DFT-HSE06 run on SnSi3Ge6 (space group Cm) finished: shortest center-to-vertex distance in the Si coordination polyhedron = 2.398 angstrom, longest Si–neighbour distance in the first coordination sphere = 2.583 angstrom